According to transition-state theory on rev-vdW-DF2//r2SCAN+rVV10, the reaction O-H* + MoCp2H2 → O-MoH2(C5H5)* + CpH (MoCp2H2 = bis(cyclopentadienyl)dihydridomolybdenum) at a full inhibitor layer of aniline (bound by aniline + OH* → C6H6N* + H2O; 4.5 per nm²) on non-crystalline Al2O3 with 7.2 surface OH groups per square nanometer (lateral cell area 1.11 nm², under 10 Pa of gas) (remark: not checked against measurements; from a constrained structure, not a true saddle; one patch of a glass that a learned potential made; the final products' energy is unknown; the slab has a lower form; with estimated vibrations) has a common logarithm of the net per-site reaction rate in s⁻¹ at 150 °C, competition from other reactions ignored of -89.4, a common logarithm of the net per-site reaction rate in s⁻¹ at 250 °C, competition from other reactions ignored of -72.4 and a common logarithm of the net per-site reaction rate in s⁻¹ at 350 °C, competition from other reactions ignored of -60.9. According to transition-state theory on r2SCAN+rVV10, the reaction HfCp(NMe2)3 → C11H22HfN3* + H* (by C-H scission; HfCp(NMe2)3 = (cyclopentadienyl)tris(dimethylamido)hafnium) at a full inhibitor layer of diethyl sulfide (bound by Et2S → C2H5S* + C2H5*; 2.5 per nm²) on clean (0001) facet of Ru (lateral cell area 1.57 nm², under 10 Pa of gas) (remark: not checked against measurements; an unconfirmed saddle; the inhibitors move aside, over an unknown barrier; with estimated vibrations) has an Arrhenius E_a of the reaction from the adsorbed state at 250 °C of 0.96 eV, a log10(A / s⁻¹) for the reaction from the adsorbed state at 250 °C of 8.4, a decadic logarithm of the rate coefficient in s⁻¹ for reaction out of the adsorbed state at 250 °C of -0.9, a log10(k_rev/s⁻¹) at 250 °C of 11.0 and a log10 γ (γ = reaction probability per collision) at 250 °C of -12.4. According to r²SCAN, the H interstitial (H_i) in low quartz (SiO2) (charge state -1) has a net Bader charge of one silicon atom located 3.3 Å from the centre of the defect of 3.23 e, a net Bader charge of one silicon atom located 3.6 Å from the centre of the defect of 3.23 e and a net Bader charge of one silicon atom located 4.6 Å from the centre of the defect of 3.22 e. At the rev-vdW-DF2//r2SCAN+rVV10 level, H2S on a free-standing MoSe2 monolayer (not dissociated, surface concentration 0.66E14 cm-2) (remark: not checked against measurements) shows an electronic adsorption energy ΔE_ads, exothermic negative of -0.16 eV.